Simulation summary

* Si vacancy with added 3 H near the interface of pseudomorphic Si0.75Ge0.25 on Si(001), 3.4 Å deep in Si0.75Ge0.25, measured from interface 1: HISS (remark: one site in one model; a nearby site is lower; a lower state of another sort isn't counted; not checked against measurements) total energy gain from adding 3 free H atoms, charge state 0 throughout 9.48 eV, total energy gain from adding 3 free H atoms, charge state -1 throughout 9.32 eV, binding energy of 3 H atoms with respect to free atoms, positive for bound, Fermi level at the middle of the Si0.75Ge0.25 band gap 9.48 eV
* silicon vacancy with 3 added hydrogen atoms near the interface of Si3N4 on silicon(001), z = 1.2 Å into Si, with z = 0 at interface 1: r2SCAN (remark: one site in one model; includes a wider rearrangement of the stack; the carrier is trapped on other atoms nearby; not checked against measurements) total energy gain from adding 3 free H atoms, charge state -1 throughout 8.00 eV, E_bind (positive = bound) referenced to 3 H atoms in vacuum, E_F = (E_VBM + E_CBM)/2 of Si 8.20 eV, energy to remove 3 H atoms to the free-atom limit, Fermi level at the bottom of the Si conduction band 8.00 eV